Computed values

Ca<sub>2</sub>HfPt<sub>7</sub>P<sub>3</sub> [I-4m2, No. 119] was studied in r2SCAN, where its mean imaginary part of the interband dielectric function from 800 to 2500 nm equals 28.